DFT results

OFR2 run on TiIn3 in I4/mmm finished: V/N = 20.6 Å³ per atom
DFT-PBEsol run on CuIrSnZn in I-4m2, no. 119 finished: elastic Debye temperature θD = 300.6 K
hybrid DFT (HSE06) run on titanium(IV) oxide(B) in C2/m, no. 12, -0.5% uniaxial strain along [010] finished: calculated bandgap energy = 4.40 eV [measured: TiO2 (TiO2 (B), C2/m): band gap = 3.0 eV (n-type)]
DFT (r2SCAN) run on AgLi2PS4 in I-42m, no. 121 finished: lowest zone-centre optic mode frequency (negative when imaginary) = 52.32 cm⁻¹, mean electronic dielectric constant ε∞ = 4.870, long-wavelength index of refraction (isotropic average) = 2.207, birefringence (ne − no) = -0.182